CaRu₂Se₅ (calcium ruthenium selenide) [Pmmn] by r²SCAN → calculated bandgap 0.00 eV
Mg3VO4 [Cmmm] by HSE06 → calculated bandgap 3.12 eV
NiFeO₅P [Pnma] by r2SCAN+U → calculated bandgap 2.48 eV
TaVO3F4 [P3m1] by HSE06 → calculated bandgap 4.58 eV
CuSrSb₂O₅ [P4/mbm] by r²SCAN → calculated bandgap 0.00 eV
AlC₃N₅ [Cmcm] by r2SCAN+rVV10 → calculated bandgap 2.96 eV
C₂₁N [P1̄] by HSE06 → calculated bandgap 0.34 eV
K₂[B(OH)₃](C₄H₂O₄) [P2₁2₁2₁] by HSE06 → calculated bandgap 5.33 eV
RhRu2O6 [C2/m] by r²SCAN → calculated bandgap 0.00 eV
GaPa4Se3 [Pm-3m] by HSE06 → calculated bandgap 0.00 eV
As₇TeO₂₀ [C2] by r²SCAN → calculated bandgap 0.64 eV
TlPbOI [C2/m] by r2SCAN+rVV10 → calculated bandgap 2.38 eV
Mn-Ni compound MnNi₂ [I4₁/amd] by r²SCAN → calculated bandgap 0.00 eV
CaIrTe₃ (calcium iridium telluride) [Cmcm], ISPIN = 1 by r²SCAN → calculated bandgap 0.00 eV
Cu₁₀W₈O₂₉ (copper tungsten oxide) [C2/m] by HSE06 → calculated bandgap 1.01 eV
AlRuMnZr₃O [F4̄3m] by r²SCAN → calculated bandgap 0.00 eV
Y₈Si (yttrium silicide) [P2₁/c] by r²SCAN → calculated bandgap 0.00 eV
NiCr₂ReO₆ (nickel chromium rhenium oxide) [R3̄] by r2SCAN+U → calculated bandgap 1.99 eV
ZnMnF₄ (zinc manganese fluoride) [I4₁md] by r2SCAN+U → calculated bandgap 2.97 eV
half-Heusler MnLiAs by HSE06 → calculated bandgap 1.67 eV
YTi₃N₅ (yttrium titanium nitride) [Cm] by r²SCAN → calculated bandgap 0.83 eV
Fe-Sn compound Fe₅Sn [P3̄m1] by r²SCAN → calculated bandgap 0.00 eV
Rh₂CCl₂ [P3̄m1] by HSE06 → calculated bandgap 0.00 eV
BiGaO3 [Pcca] by r²SCAN → calculated bandgap 2.40 eV